Simulation summary

According to r²SCAN+rVV10, an m-ZrO<sub>2</sub> (010) slab in vacuum (P21/c, 5 cation layers) (bare surfaces) (remark: not checked against measurements) has an average bond length in cation layer 1 from the surface (averaged over both surfaces) of 2.092 Å, an average bond length in cation layer 2 from the surface (averaged over both surfaces) of 2.143 Å and an average bond length in cation layer 3 from the surface (averaged over both surfaces) of 2.139 Å.